Calculated properties

- AlBe$_{4}$C$_{3}$ (R$\bar{3}$m, #166): DFT (LDA) 1/α at 30.4 nm (TDDFT) 57.0 nm, 1/α at 58.4 nm (TDDFT) 10.8 nm, TD-DFT reflectivity R at λ = 30.4 nm 0.91 %, TD-DFT reflectivity R at λ = 58.4 nm 30.9 %
- K$_{4}$P$_{2}$S$_{6}$ (C2/m, #12): DFT (LDA) 1/α at 30.4 nm (TDDFT) 84.9 nm, 1/α at 58.4 nm (TDDFT) 17.1 nm, TD-DFT reflectivity R at λ = 30.4 nm 0.37 %, TD-DFT reflectivity R at λ = 58.4 nm 2.9 %, absorption length ratio L$_{abs}$(30.4 nm)/L$_{abs}$(58.4 nm) 5.0
- AlSiCN (R3m): DFT (LDA) 1/α at 30.4 nm (TDDFT) 43.1 nm, 1/α at 58.4 nm (TDDFT) 12.4 nm, TD-DFT reflectivity R at λ = 30.4 nm 0.71 %, TD-DFT reflectivity R at λ = 58.4 nm 27.7 %
- Ta6IrSi (Pm-3): DFT (LDA) 1/α at 30.4 nm (TDDFT) 5.8 nm, 1/α at 58.4 nm (TDDFT) 8.8 nm, TD-DFT reflectivity R at λ = 30.4 nm 3.96 %, TD-DFT reflectivity R at λ = 58.4 nm 31.5 %
- Li3AlCl6 (R3): DFT (LDA) 1/α at 30.4 nm (TDDFT) 328.0 nm, 1/α at 58.4 nm (TDDFT) 11.8 nm, TD-DFT reflectivity R at λ = 30.4 nm 0.32 %, TD-DFT reflectivity R at λ = 58.4 nm 9.5 %, absorption length ratio L$_{abs}$(30.4 nm)/L$_{abs}$(58.4 nm) 27.8
- ThNa$_{2}$Cl$_{6}$ (P$\bar{3}$1m, #162): DFT (LDA) 1/α at 30.4 nm (TDDFT) 73.2 nm, 1/α at 58.4 nm (TDDFT) 13.8 nm, TD-DFT reflectivity R at λ = 30.4 nm 0.30 %, TD-DFT reflectivity R at λ = 58.4 nm 3.9 %, absorption length ratio L$_{abs}$(30.4 nm)/L$_{abs}$(58.4 nm) 5.3
- BaLiCl$_{3}$ (Pm$\bar{3}$m, #221): DFT (LDA) 1/α at 30.4 nm (TDDFT) 92.8 nm, 1/α at 58.4 nm (TDDFT) 6.8 nm, TD-DFT reflectivity R at λ = 30.4 nm 0.57 %, TD-DFT reflectivity R at λ = 58.4 nm 18.7 %, absorption length ratio L$_{abs}$(30.4 nm)/L$_{abs}$(58.4 nm) 13.6
- WUB$_{4}$ (Cmmm, #65): DFT (LDA) 1/α at 30.4 nm (TDDFT) 17.9 nm, 1/α at 58.4 nm (TDDFT) 7.7 nm, TD-DFT reflectivity R at λ = 30.4 nm 1.53 %, TD-DFT reflectivity R at λ = 58.4 nm 22.2 %
- BeBaS$_{2}$ (I$\bar{4}$2d, #122): DFT (LDA) 1/α at 30.4 nm (TDDFT) 101.1 nm, 1/α at 58.4 nm (TDDFT) 8.9 nm, TD-DFT reflectivity R at λ = 30.4 nm 0.52 %, TD-DFT reflectivity R at λ = 58.4 nm 12.9 %, absorption length ratio L$_{abs}$(30.4 nm)/L$_{abs}$(58.4 nm) 11.3
- chalcopyrite ZnSiP$_{2}$ (I$\bar{4}$2d, #122): DFT (LDA) 1/α at 30.4 nm (TDDFT) 67.2 nm, 1/α at 58.4 nm (TDDFT) 30.4 nm, TD-DFT reflectivity R at λ = 30.4 nm 0.20 %, TD-DFT reflectivity R at λ = 58.4 nm 6.9 %, absorption length ratio L$_{abs}$(30.4 nm)/L$_{abs}$(58.4 nm) 2.2
- EuBaS$_{6}$ (P$\bar{4}$, #81): DFT (LDA) 1/α at 30.4 nm (TDDFT) 65.0 nm, 1/α at 58.4 nm (TDDFT) 10.8 nm, TD-DFT reflectivity R at λ = 30.4 nm 0.56 %, TD-DFT reflectivity R at λ = 58.4 nm 10.8 %, absorption length ratio L$_{abs}$(30.4 nm)/L$_{abs}$(58.4 nm) 6.0
- thiospinel Ir$_{2}$CuS$_{4}$ (Fd$\bar{3}$m, #227): DFT (r2SCAN) 1/α at 30.4 nm (TDDFT) 31.1 nm, 1/α at 58.4 nm (TDDFT) 8.7 nm, TD-DFT reflectivity R at λ = 30.4 nm 0.68 %, TD-DFT reflectivity R at λ = 58.4 nm 18.5 %
- BaP8 (C2/m): DFT (LDA) 1/α at 30.4 nm (TDDFT) 142.1 nm, 1/α at 58.4 nm (TDDFT) 17.7 nm, TD-DFT reflectivity R at λ = 30.4 nm 0.31 %, TD-DFT reflectivity R at λ = 58.4 nm 10.7 %, absorption length ratio L$_{abs}$(30.4 nm)/L$_{abs}$(58.4 nm) 8.0
- V4C3H (R-3m): DFT (LDA) 1/α at 30.4 nm (TDDFT) 14.7 nm, 1/α at 58.4 nm (TDDFT) 6.1 nm, TD-DFT reflectivity R at λ = 30.4 nm 0.68 %, TD-DFT reflectivity R at λ = 58.4 nm 24.9 %
- Re2TcB (Cmcm): DFT (LDA) 1/α at 30.4 nm (TDDFT) 26.6 nm, 1/α at 58.4 nm (TDDFT) 4.3 nm, TD-DFT reflectivity R at λ = 30.4 nm 0.26 %, TD-DFT reflectivity R at λ = 58.4 nm 42.0 %
- Ru$_{2}$YB$_{2}$C (I4/mmm, #139): DFT (LDA) 1/α at 30.4 nm (TDDFT) 20.3 nm, 1/α at 58.4 nm (TDDFT) 8.7 nm, TD-DFT reflectivity R at λ = 30.4 nm 1.45 %, TD-DFT reflectivity R at λ = 58.4 nm 12.2 %
- RhTcSi$_{2}$ (P2$_{1}$, #4): DFT (LDA) 1/α at 30.4 nm (TDDFT) 16.9 nm, 1/α at 58.4 nm (TDDFT) 8.4 nm, TD-DFT reflectivity R at λ = 30.4 nm 0.82 %, TD-DFT reflectivity R at λ = 58.4 nm 29.4 %
- GdCsS$_{4}$ (P4/nbm, #125): DFT (LDA) 1/α at 30.4 nm (TDDFT) 48.5 nm, 1/α at 58.4 nm (TDDFT) 12.8 nm, TD-DFT reflectivity R at λ = 30.4 nm 0.52 %, TD-DFT reflectivity R at λ = 58.4 nm 10.4 %, absorption length ratio L$_{abs}$(30.4 nm)/L$_{abs}$(58.4 nm) 3.8
- MgBa$_{2}$Cl$_{6}$ (Fm$\bar{3}$m, #225): DFT (LDA) 1/α at 30.4 nm (TDDFT) 96.1 nm, 1/α at 58.4 nm (TDDFT) 7.1 nm, TD-DFT reflectivity R at λ = 30.4 nm 0.56 %, TD-DFT reflectivity R at λ = 58.4 nm 17.7 %, absorption length ratio L$_{abs}$(30.4 nm)/L$_{abs}$(58.4 nm) 13.5
- ThLi$_{2}$Cl$_{6}$ (C2/m, #12): DFT (LDA) 1/α at 30.4 nm (TDDFT) 106.7 nm, 1/α at 58.4 nm (TDDFT) 10.9 nm, TD-DFT reflectivity R at λ = 30.4 nm 0.39 %, TD-DFT reflectivity R at λ = 58.4 nm 6.5 %, absorption length ratio L$_{abs}$(30.4 nm)/L$_{abs}$(58.4 nm) 9.8
- BaHI (P4/nmm, #129): DFT (LDA) 1/α at 30.4 nm (TDDFT) 114.9 nm, 1/α at 58.4 nm (TDDFT) 10.8 nm, TD-DFT reflectivity R at λ = 30.4 nm 0.26 %, TD-DFT reflectivity R at λ = 58.4 nm 7.8 %, absorption length ratio L$_{abs}$(30.4 nm)/L$_{abs}$(58.4 nm) 10.6
- Li2MgSiS4 (I-4): DFT (LDA) 1/α at 30.4 nm (TDDFT) 439.4 nm, 1/α at 58.4 nm (TDDFT) 26.4 nm, TD-DFT reflectivity R at λ = 30.4 nm 0.13 %, TD-DFT reflectivity R at λ = 58.4 nm 5.3 %, absorption length ratio L$_{abs}$(30.4 nm)/L$_{abs}$(58.4 nm) 16.7
- PaP$_{2}$S$_{6}$ (R$\bar{3}$, #148): DFT (LDA) 1/α at 30.4 nm (TDDFT) 71.5 nm, 1/α at 58.4 nm (TDDFT) 14.3 nm, TD-DFT reflectivity R at λ = 30.4 nm 0.41 %, TD-DFT reflectivity R at λ = 58.4 nm 8.1 %, absorption length ratio L$_{abs}$(30.4 nm)/L$_{abs}$(58.4 nm) 5.0
- Ru$_{2}$SrO$_{6}$ (P$\bar{3}$1m, #162): DFT (LDA) 1/α at 30.4 nm (TDDFT) 17.3 nm, 1/α at 58.4 nm (TDDFT) 9.7 nm, TD-DFT reflectivity R at λ = 30.4 nm 1.21 %, TD-DFT reflectivity R at λ = 58.4 nm 5.4 %
- Ir2Pt2B (P3m1): DFT (LDA) 1/α at 30.4 nm (TDDFT) 11.4 nm, 1/α at 58.4 nm (TDDFT) 4.0 nm, TD-DFT reflectivity R at λ = 30.4 nm 2.72 %, TD-DFT reflectivity R at λ = 58.4 nm 31.3 %
- LiCl (F-43m): DFT (r2SCAN) 1/α at 30.4 nm (TDDFT) 480.3 nm, 1/α at 58.4 nm (TDDFT) 16.4 nm, TD-DFT reflectivity R at λ = 30.4 nm 0.18 %, TD-DFT reflectivity R at λ = 58.4 nm 5.3 %, absorption length ratio L$_{abs}$(30.4 nm)/L$_{abs}$(58.4 nm) 29.2
- LiAlS4 (P21/c): DFT (LDA) 1/α at 30.4 nm (TDDFT) 311.8 nm, 1/α at 58.4 nm (TDDFT) 17.8 nm, TD-DFT reflectivity R at λ = 30.4 nm 0.28 %, TD-DFT reflectivity R at λ = 58.4 nm 14.1 %, absorption length ratio L$_{abs}$(30.4 nm)/L$_{abs}$(58.4 nm) 17.6
- MnCl$_{2}$ (P4$_{2}$/mnm, #136): DFT (LDA) 1/α at 30.4 nm (TDDFT) 97.7 nm, 1/α at 58.4 nm (TDDFT) 10.4 nm, TD-DFT reflectivity R at λ = 30.4 nm 0.31 %, TD-DFT reflectivity R at λ = 58.4 nm 10.5 %, absorption length ratio L$_{abs}$(30.4 nm)/L$_{abs}$(58.4 nm) 9.4
- AlBa$_{2}$Li$_{4}$P (Pmm2, #25): DFT (LDA) 1/α at 30.4 nm (TDDFT) 117.4 nm, 1/α at 58.4 nm (TDDFT) 18.6 nm, TD-DFT reflectivity R at λ = 30.4 nm 0.16 %, TD-DFT reflectivity R at λ = 58.4 nm 1.9 %, absorption length ratio L$_{abs}$(30.4 nm)/L$_{abs}$(58.4 nm) 6.3
- Be$_{3}$Pt$_{2}$Ir$_{3}$ (P4/mmm, #123): DFT (r2SCAN) 1/α at 30.4 nm (TDDFT) 14.7 nm, 1/α at 58.4 nm (TDDFT) 4.9 nm, TD-DFT reflectivity R at λ = 30.4 nm 1.91 %, TD-DFT reflectivity R at λ = 58.4 nm 27.7 %
- EuCl2 (Pnma): DFT (LDA) 1/α at 30.4 nm (TDDFT) 35.9 nm, 1/α at 58.4 nm (TDDFT) 11.1 nm, TD-DFT reflectivity R at λ = 30.4 nm 0.79 %, TD-DFT reflectivity R at λ = 58.4 nm 5.8 %, absorption length ratio L$_{abs}$(30.4 nm)/L$_{abs}$(58.4 nm) 3.2
- AlRe$_{2}$ (I4/mmm, #139): DFT (r2SCAN) 1/α at 30.4 nm (TDDFT) 51.3 nm, 1/α at 58.4 nm (TDDFT) 6.3 nm, TD-DFT reflectivity R at λ = 30.4 nm 0.28 %, TD-DFT reflectivity R at λ = 58.4 nm 31.1 %